When a surface O atom (bonded to 2 Al, and to Ge of the adsorbate; 0.1 Å above the adsorbate-free surface's top heavy atom) beside reacted GeCl4 (split into Cl3Ge (on Al and O) and Cl (on Al)) on bare, unpassivated (0001) surface of the α polymorph of Al2O3 (surface concentration Γ = 0.73 nm⁻²) is calculated with r2SCAN+rVV10 (remark: other products may be lower), the length of the shortest oxygen–aluminum bond is 1.88 Å, the distance from O to its farthest bonded Al neighbor is 1.94 Å and the d(O–Ge_ads) is 1.76 Å.
When Pt(111) + 1.2 H/nm² (adsorbed on the bare surface) (surface unit cell of 0.80 nm²) is calculated with r2SCAN+rVV10 (remark: r2SCAN+rVV10's magnetism here may be an artefact), the pre-modification mean Bader charge of surface Pt that becomes bonded to 1 added H is -0.05 e, the mean atoms-in-molecules (AIM) Bader charge after the modification for surface Pt having 1 added H in its coordination shell is -0.03 e, the d_bb(Pt–Pt), mean over intact back bonds, before modification, surface Pt bonded to 1 added H is 2.782 Å and the avg. Pt-Pt back bond length, modified surface, intact bonds, surface Pt with 1 added H is 2.815 Å.